Computed values

tetragonal ZrVSb (I4/mmm, tetragonal) by DFT (r2SCAN) → cell volume per atom 19.5 A^3/atom
CoPtF6 (R-3), at 3 GPa by hybrid DFT (HSE06) → largest local magnetic moment (spin contribution) 2.732 μ_B
CuCdGaS3 (Cm), +3% biaxial strain in the (001) plane by PET-OMAD-S (machine-learned potential) → lowest ω_opt(Γ) (< 0 if imaginary) 62.02 1/cm
tetragonal RbK3Ag4Se4 (I4mm, tetragonal) by DFT (r2SCAN) → heat of formation -0.79 eV atom⁻¹
Fr2Rb2Ag4TeSe3 (Cm) by DFT (r2SCAN) → Te–neighbour distance averaged over the 3 closest atoms 2.751 Å, Se–neighbour distance averaged over the 3 closest atoms 2.662 Å
TlCoCl3 (P63/mmc), -0.8% biaxial strain in the (10-10) plane by DFT (r2SCAN) → largest local magnetic moment (spin contribution) 2.610 μ_B
Hf3TiC4 (P4/mmm) by PET-MAD-S 1.6 (machine-learned potential) → elastic stiffness constant C44 161.4 GPa, isotropic Poisson ratio (VRH) 0.184, longitudinal wave speed cL in a polycrystal 6.457 km/s, aggregate shear-wave velocity VS 4.019 km/s, Debye characteristic temperature from elastic data 576.2 K
MoPtNi2 (I-4m2) by DFT (r2SCAN) → intrinsic resistivity at 300 K 23.3 μΩ-cm